Simulation summary

According to HSE06, Se substituting for O in bixbyite In₂O₃ (charge +4, Se relaxed off the site, like an interstitial beside a vacancy) has a d(Se–O) for the 2 closest O neighboring Se or its starting site of 1.76 Å, a spring constant for stretching between selenium and each of the 2 closest oxygen atoms adjacent to it or to its initial position of 21.3 eV/Å², a closest Se···In contact distance among In atoms adjacent to Se or to its site before relaxation of 2.63 Å, a radial force constant for the shortest Se–In contact (counting In atoms neighbouring Se or its unrelaxed site) of 6.4 eV/Å², a selenium–indium separation (2nd closest In atom neighbouring Se or its initial position) of 3.03 Å and a k_stretch(Se–In) for the 2nd nearest In neighbouring Se or its starting site of 2.0 eV/Å².